DFT results

crystal & space group & system & method & remark & result \\
\hline
epsilon-FeSi-type nickel monosilicide & - & (001) facet, 4.5 Å thick film & DFT (LDA) & doubtful: it includes the strain energy of another functional's geometry & surface energy per unit area 1.50 J m⁻² \\
trigonal Ga₄Al₂P₃As₃ & P3m1 & neutral P_Al (next to 4 P), cell size N_atoms = 36 & DFT-r2SCAN & - & mean outward NN displacement Δr around the defect 0.031 Å; maximum host-atom displacement Δr_max 0.094 Å \\
trigonal Ga₄Se₃S & P3m1 & neutral V_Ga (site 3 of 4), cell size N_atoms = 32 & PBE+D3(BJ) & doubtful: the moment doesn't fit the electron count, so bands are partly filled on this k-mesh & total magnetic moment per cell 0.556 Bohr magnetons; largest single-site spin moment (m_max) 0.038 Bohr magnetons \\
hexagonal NbSiC₂ & P6₃mc & neutral V_Si, cell size N_atoms = 32 & DFT-r2SCAN & - & DOS near EF (about ±0.4 eV) 0.356 states/eV per atom \\
monoclinic HfSi₃O₈ & C2 & - & HSE06@PBE & - & theoretical largest Eg near the Fermi energy 6.888 eV; theoretical highest occupied to lowest unoccupied eigenvalue gap 6.888 eV \\
orthorhombic InGa₂Al₂As₅ & Imm2 & (010) facet, 8.1 Å thick film & RPBE & doubtful: it includes the strain energy of another functional's geometry & surface energy per unit area 0.49 J m⁻² \\
AlInGa₁₀Te₁₀Se₂ & - & two-dimensional crystal & DFT-r2SCAN & doubtful: it includes the strain energy of another functional's geometry & alloy formation energy referenced to the corresponding InGa₅Te₅Se and AlGa₅Te₅Se sheets 0.282 meV/atom \\
Cd5S3Se2 & Cm & Te substituting for Se (site 1 of 2), 1 in 6 & PBE0 & - & theoretical largest Eg near the Fermi energy 2.127 eV; theoretical highest occupied to lowest unoccupied eigenvalue gap 2.127 eV \\